We ran r2SCAN+rVV10 on a Sn atom (in C6H18N3Sn; bonded to 3 N, and to N of the surface) of the adsorbed product of the step N-H* + Sn(NMe2)4 → N-Sn(NMe2)3* + HNMe2 on α-cristobalite SiO2(101) with 4.9 NH2 per nm² (coverage 0.61 per nm²) (remark: one of several forms of this termination; the surface is metastable, as it has a lower form; the product may have lower forms) and found that its distance from Sn to its nearest bonded N neighbour is 2.03 Å, its longest Sn–N bond is 2.05 Å, its tin–nitrogen bond distance to the surface is 2.04 Å and its height relative to the topmost heavy atom of the surface before adsorption is 1.7 Å.